Calculated properties

With DD-PBE0 on HSE06 geometries, we obtain for an Al_Ga-F_i pair in monoclinic InGaZnO4 (P2/m) (Ga and Zn ordered in rows, charge +2, spin 3/2, about C1 symmetry, nucleus: In with 6 O at 2.13 to 2.27 Å, 3.31 Å from the atom with the most spin) (remark: the sign means little, as η is near 1) a CQ(¹¹⁵In) of -148 MHz.
With DD-PBE0 on HSE06 geometries, we obtain for a N_O-H_i pair in bixbyite In2O3 (Ia-3) (charge +1, spin 1/2, about C1 symmetry, nucleus: In with 5 O at 2.14 to 2.32 Å and 1 N at 2.15 Å, 2.15 Å from the atom with the most spin) (remark: this charge is never the stable one; the sign means little, as η is near 1) a CQ(¹¹⁵In) of -220 MHz.